amorphous SiO₂ surface with 1.4 free OH/nm², etch step (*O)3Si(OH) + HF(g) + NH3(g) → (*O)2SiF(OH) + *OH + NH3(g) (HF breaking the Si-O back bond, with NH3 as the proton's relay), Si site, reactant r(Si-O) = 1.62, 1.63, 1.65, 1.66 Å, rupture of the 1.66 Å bond, A_cell = 1.45 nm²
functional: r²SCAN+rVV10
remark: one patch of a glass that a learned potential made; one site of one small amorphous model; other bonds change too; the surface is metastable, as it has a lower form
length of the new silicon–fluorine bond in the reaction product: 1.60 angstrom
length of the new oxygen–hydrogen bond in the reaction product: 0.96 angstrom